DFT results

According to r2SCAN+rVV10, a C atom (in C10H10LaO3; bonded to H, O and 2 C; one of 2 alike) of the adsorbed product of the step O-La(C5H5)2* + O3 → O-La(C5H5)(C5H5O3)* (earlier: LaCp3 binds at O-H and loses Cp as CpH) on SiO2(101) (α-cristobalite, single SiOH: 4.9 nm⁻²) (coverage 0.61 per nm²) (remark: the product may have lower forms) has a length of the C–H bond of 1.09 angstrom, a length of the C–O bond of 1.45 angstrom, a min. C-C bond distance of 1.49 angstrom, a largest bond length d(C–C) of 1.57 angstrom and a z coordinate relative to the highest non-hydrogen atom of the slab without adsorbate of 1.3 angstrom.